Computed values

rock-salt MgO, substitutional Al impurity at the Mg site neighboring the Mg vacancy (Al_{Mg}–V_{Mg}), in the lowest form on its migration path | DFT-HSE06 (remark: a rival form or path lies close; not checked against measurements) | relaxation volume (charge -1, Fermi level at the valence band top) -1.2 Å³ | relaxation volume (charge -1, Fermi level at the conduction band bottom) -11.5 Å³
monoclinic ZnGaInO4 [#10], substitutional N impurity at the O site neighboring the In vacancy (N_{O}–V_{In}), with its cations ordered, in its lowest form at each charge | DFT-r2SCAN (remark: depends on the cell's size; not checked against measurements) | relaxation volume (charge +2, Fermi level at the valence band top) 13.2 Å³ | relaxation volume (charge +2, Fermi level at the conduction band bottom) 19.5 Å³ | slope of the formation energy with tensile biaxial strain in the (001) plane (charge +2, Fermi level at the valence band top) 212 meV/% | slope of the formation energy with tensile strain under uniaxial stress along [100] (charge +2, Fermi level at the valence band top) -8 meV/%
diamond-cubic Ge [#227], Ar interstitial (Ar_{i}), in the lowest form on its migration path | DFT-r2SCAN (remark: this method missed its lab check) | relaxation volume (charge 0) 30.3 Å³
diamond cubic Si [#227], substitutional Sb atom (Sb_{Si}), in its lowest form at each charge | DFT-r2SCAN | relaxation volume (charge +1, Fermi level at the valence band top) 12.0 Å³ | relaxation volume (charge +1, Fermi level at the conduction band bottom) 9.2 Å³ | slope of the formation energy with tensile biaxial strain in the (001) plane (charge +1, Fermi level at the valence band top) -92 meV/% | slope of the formation energy with tensile strain under uniaxial stress along [110] (charge +1, Fermi level at the valence band top) -43 meV/%
hexagonal Ti [#194], migration of the O interstitial, at the highest saddle for diffusion in three dimensions, O next to 4 Ti | DFT-r2SCAN (remark: rough, from a coarse k-mesh) | relaxation volume 9.8 Å³
quartz (SiO2) [#154], substitutional F impurity at the O site neighboring a substitutional F impurity at the O site (F_{O}–F_{O}), in its lowest form at each charge | DD-r2SCAN (remark: the pair may not be bound; not checked against measurements) | relaxation volume (charge +2, Fermi level at the valence band top) -14.0 Å³ | relaxation volume (charge +2, Fermi level at the conduction band bottom) 27.3 Å³ | slope of the formation energy with tensile biaxial strain in the (001) plane (charge +2, Fermi level at the valence band top) 66 meV/% | slope of the formation energy with tensile strain under uniaxial stress along [100] (charge +2, Fermi level at the valence band top, minimum over orientations) -14 meV/% | slope of the formation energy with tensile strain under uniaxial stress along [100] (charge +2, Fermi level at the valence band top, maximum over orientations) 75 meV/%
Ir [Fm-3m], Be on Ir's site | DFT-r2SCAN | relaxation volume (216-site supercell) -3.9 Å³ | distance from the defect atom to the nearest Ir atom 2.69 Å | Bader charge of the Be defect atom 1.63 e
zinc-blende BN, Li interstitial (Li_{i}), in the lowest form on its migration path | DFT-PBEsol (remark: not checked against measurements) | relaxation volume (charge +1, Fermi level at the valence band top) 5.8 Å³ | relaxation volume (charge +1, Fermi level at the conduction band bottom) 6.3 Å³